Computed values

Compound	Symmetry	Functional	Maximum thickness-shear electromechanical coupling coefficient k² [%]	Largest effective e31 of a substrate-clamped film [C/m²]	Maximum piezoelectric energy-harvesting figure of merit (FOM) [GPa]
pirquitasite (Ag2ZnSnS4)	#82	DFT (r2SCAN)	6.4	0.39	1.8
Ti2O2F3	#9	r²SCAN+U and HSE06	3.3	0.70	1.9
Al11O15N	#1	DFT (r2SCAN)	0.5	0.25	0.8
BaSrAuBi	#216	r²SCAN+rVV10 and r²SCAN	0.6	0.21	0.17
LaMgCuP2	#156	DFT (r2SCAN)	6.1	0.97	5.3
BaNiIrO6	#149	r²SCAN+U and HSE06	1.0	0.36	0.94
Ca2InAlO5	#36	DFT (r2SCAN)	5.4	0.84	5.3
Ag2In2SiS6	#9	DFT (r2SCAN)	2.7	0.23	0.6
TiVO3	#161	r²SCAN+U and HSE06	18.1	1.84	10.9
Bi4FeAl7O18	P2	r²SCAN+U and HSE06	0.0	0.06	0.04
Zn2V3O8	#1	r²SCAN+U and HSE06	3.5	0.96	3.8
Zn4P6N12Te	I-43m	DFT (r2SCAN)	0.2	0.13	0.23
CdS	#160	r²SCAN+rVV10 and r²SCAN	6.5	0.50	3.0
GeSe	#160	DFT (r2SCAN)	39.7	2.92	18.5
BaP2O6	#19	DFT (r2SCAN)	0.3	0.12	0.2
Mg2ScNbO6	#146	DFT (r2SCAN)	8.0	1.18	7.8
BaSr3Sn2	Pmc21	DFT (r2SCAN)	0.4	0.17	0.12
BaCuAsS4	I-4	r²SCAN+rVV10 and r²SCAN	2.8	0.30	0.94
CuGaGeS4	#82	DFT (r2SCAN)	0.4	0.13	0.2
Bi2SiO5	#36	DFT (r2SCAN)	18.6	2.30	11.9
Sr2NbN3	#36	DFT (r2SCAN)	14.1	1.25	11.7
Zn3BeS4	#215	DFT (r2SCAN)	0.1	0.06	0.04
ordered W0.5Mo0.5Se0.5S1.5	#156	r²SCAN+rVV10 and r²SCAN	0.0	0.00	0
WSe2	#186	r²SCAN+rVV10 and r²SCAN	0.0	0.01	0